DFT results

Rb2SrB3CN2 in C2; RPA on RPBE's orbitals, for r2SCAN+rVV10's lowest face; RPA surface energy: 0.23 J/m²
Na2Ni2Rh2AlSi3 in P4mm, tetragonal; RPA on RPBE's orbitals, for r2SCAN+rVV10's lowest face; RPA surface energy: 0.35 J/m²
Mg2Ni3Al2 in I4/mmm; RPA on RPBE's orbitals, for r2SCAN's lowest face; RPA surface energy: 0.90 J/m²
AcCu3 in R-3m, rhombohedral; RPA on RPBE's orbitals, for r2SCAN+rVV10's lowest face; RPA surface energy: 1.10 J/m²
LuCoC2 in Amm2; RPA on RPBE's orbitals, for r2SCAN's lowest face; RPA surface energy: 1.84 J/m²
ThH2S in Pmmn, orthorhombic; RPA on RPBE's orbitals, for r2SCAN's lowest face; RPA surface energy: 0.92 J/m²
L12 Zr3Al; RPA on RPBE's orbitals, for r2SCAN's lowest face; RPA surface energy: 1.94 J/m²
CaPd2Ga2 in I4/mmm, tetragonal; RPA on RPBE's orbitals, for r2SCAN's lowest face; RPA surface energy: 1.16 J/m²
rock-salt YS in Fm-3m; RPA on RPBE's orbitals, for r2SCAN+rVV10's lowest face; RPA surface energy: 0.82 J/m²
HfZr3CN3 in Pm-3m, cubic; RPA on RPBE's orbitals, for r2SCAN's lowest face; RPA surface energy: 1.87 J/m²
Sc2W7 in I4/mmm; RPA on RPBE's orbitals, for r2SCAN+rVV10's lowest face; RPA surface energy: 1.05 J/m²
Ca2Tl3InN in R3m, rhombohedral; RPA on RPBE's orbitals, for r2SCAN's lowest face; RPA surface energy: 0.52 J/m²